Simulation summary

Crystal & Symmetry & Case & Theory & Remark & Result \\
\hline
wurtzite CdTe & #186 & cobalt-on-cadmium substitution, 1-in-18 replacement & MACE-MPA-0 (machine-learned potential) & - & ΔE_sub 1.9 eV \\
Pb₂SrTe₃ (112̄0) & #164 & film thickness 11.5 Å & HLE16 & - & VBM depth below vacuum 5.2 eV \\
Ta₆Y₃ON₁₁ & #38 & closely spaced dopants & DFT-LDA & - & N(E) within ~0.4 eV of E_F 0.196 states/eV per atom \\
CoZnAg₄Ba₄O₄Se₄ & #65 & - & r²SCAN & - & net magnetization 0.2 μB per atom \\
ordered Sn₀.₂₅Ge₀.₅Si₀.₂₅Se₂ & #81 & - & r²SCAN & - & a-axis lattice constant 5.971 Å; lattice parameter c 9.719 Å \\
Ca₅P₃H & #193 & neutral calcium self-interstitial, supercell of 36 atoms & BLYP & - & calculated energy gap between occupied and unoccupied states 0.000 eV \\
AlCoMn₂ & #216 & cadmium-on-manganese substitution (next to 4 Co and 4 Mn), 1-in-16 replacement & r2SCAN+rVV10 & doubtful: the run may have ended in a false, metastable or unconverged electronic or spin state & ΔE_sub 1.3 eV \\
In2SnBi2 & C2/m & Mg substituting for In (2-fold site), 1 in 12 & GGA-PBEsol & doubtful & N(E) within ~0.4 eV of E_F 0.460 states/eV per atom \\
half-Heusler PtHoSb & - & neutral vacant antimony site, pure-element reservoirs, 24-atom supercell & PET-OMat-S (machine-learned potential) & - & ΔE_f 3.5 eV \\
Fe2Pd3Ni & C2/m & (100) surface, 7.9 Å film & HSE & doubtful: it includes the strain energy of another functional's geometry & surface energy γ 1.7 J/m2 \\
K₅H₄F (100) & #71 & film thickness 3.9 Å & HISS & - & CBM depth below vacuum 0.7 eV \\
HfWTe₂S₂ & #8 & - & rVV10 & - & enthalpy of formation -0.7 eV atom⁻¹ \\
CdPb₂Te₃ & #71 & neutral vacant lead site, pure-element reservoirs, 30-atom supercell & r²SCAN & - & ΔE_f 1.8 eV \\
CoTi₃ & #63 & palladium-on-cobalt substitution, 1-in-6 replacement & DFT-LDA & - & N(E) within ~0.4 eV of E_F 1.307 states/eV per atom \\
Al₄Co₆NiCu & #139 & - & optB86b-vdW & doubtful: it includes the strain energy of another functional's geometry & mixing energy relative to CuCo₃Al₂ and NiCo₃Al₂ in the P4/mmm structure 1.661 meV per atom \\
Nb₅Se₄ & #87 & bromine-on-selenium substitution, 1-in-12 replacement & rev-vdW-DF2 & - & N(E) within ~0.4 eV of E_F 0.586 states/eV per atom \\
Pt₂MgCa₂ & #71 & - & HSE & - & N(E) within ~0.2 eV of E_F 0.332 states/eV per atom \\
KFeMo2O8 & P-3m1 & - & PBEsol+SOC & - & net magnetization 0.4 μB per atom \\
Pd₆NbCa & #123 & lanthanum-on-calcium substitution, 1-in-4 replacement & rev-vdW-DF2 & - & N(E) within ~0.4 eV of E_F 0.299 states/eV per atom \\
Sc6Te2Se & C2/m & - & HSE & - & N(E) within ~0.4 eV of E_F 0.568 states/eV per atom \\
CsH₂N (110) & #11 & film thickness 9.6 Å & GGA-PBEsol & - & VBM depth below vacuum 2.8 eV \\
SrGeF6 & Immm & - & HSE & - & a-axis lattice constant 5.967 Å; b 5.955 Å; lattice parameter c 8.431 Å; volumetric mass density 3.040 g/cm^3; mean nearest-neighbor separation 1.877 Å; mean Ge–neighbor distance (6 nearest neighbors) 1.800 Å \\
TaNbMoP3 & Amm2 & - & GGA-PBEsol & - & Debye temperature derived from elastic moduli 536.4 K \\
RhTeCl & - & 2D form & HISS & - & calculated largest gap near E_F 2.766 eV; calculated energy gap between occupied and unoccupied states 2.766 eV \\